First-principles data

[Stillinger-Weber (force field)] Cd3HgSe2Te2 (space group P3m1): wavenumber of the lowest-lying optical phonon at the Brillouin zone centre (negative if imaginary) = 34.13 1/cm